Calculated properties

* hydrolysis of the Ge–O bond in the SiGe cluster model GeH2(SiH3)-OH by H2O in aqueous solution, 3 further explicit waters, in pure water, associative path: LC-ωPBE-D3(BJ)/SMD//B3LYP-D4 (remark: this method missed its lab check) Gibbs energy of the reactant complex relative to the separated reactants (25 °C) 15.1 kJ/mol, Gibbs energy of the intermediate relative to the separated reactants (adduct, 25 °C) 104.0 kJ/mol, Gibbs energy of the product complex relative to the separated reactants (25 °C) 14.0 kJ/mol
* the aqueous cleavage of the Al-O bond of AlF2(H2O)-OAl(OH)2(H2O) (a cluster model of Al2O3) by HCl, 3 further explicit waters, etchant at 1 mol/L, its parts already together, a path on which the metal first binds the new group: LC-ωPBE-D3(BJ)/SMD//B3LYP-D4 (remark: this method missed its lab check; includes the metal's uptake of water; the metal may hold too few waters; forms with a further bridge, which can be much lower, were left out) Gibbs energy of the reactant complex relative to the separated reactants (25 °C) -51.6 kJ/mol, Gibbs energy of the first transition state relative to the separated reactants (Al-Cl forms, 25 °C) -25.2 kJ/mol, Gibbs energy of the intermediate relative to the separated reactants (with the bond whole and a new group other than water on the metal, 25 °C) -39.5 kJ/mol, Gibbs energy of the product complex relative to the separated reactants (25 °C) -29.1 kJ/mol